Calculated properties

Formula; Symmetry; Case; observed; Functional; Remark; Result
trigonal LiRhS2; P-3m1; -; -; DFT (LDA); -; hole conductivity effective mass (directional harmonic mean) 1.168 m_e
Sc3AlN4; Pm-3m; +1.5% biaxial strain in the (001) plane; -; PET-OMat-S (machine-learned potential); -; volume 11.2 Å³/atom
AlB2-type scandium diboride; -; -; Debye temperature 1020 K (AlB2 type); DFT-r2SCAN; -; "single-crystal elastic constant C33 394.6 GPa; single-crystal elastic constant C44 188.2 GPa; polycrystalline Poisson's ratio ν (Hill average) 0.116; longitudinal wave velocity of the polycrystalline aggregate 11.30 km/s; transverse sound velocity v_t of the polycrystalline aggregate 7.445 km/s; Θ_D (elastic) 1123 K"
trigonal Sr2SCl2; P-3m1; -; -; PET-OMat-S+D3(BJ) (machine-learned potential); -; lowest zone-centre optic mode frequency (negative when imaginary) 76.71 cm^-1
tetragonal ScPd5Si; P4/mmm; -; -; MS-PBEl; -; formation energy from the elements -0.86 eV atom⁻¹
trigonal Cd3SnS2Te2; P3m1; P = 6 GPa; -; DFT-r2SCAN; -; volume 28.2 Å³/atom
rhombohedral MgPb2Sn2S5; R3m; -; -; DFT (LDA); doubtful: it includes the strain energy of another functional's geometry; formation energy from the elements -0.70 eV atom⁻¹
trigonal NaCaLaCl6; P3; -; -; HISS; -; volume 23.6 Å³/atom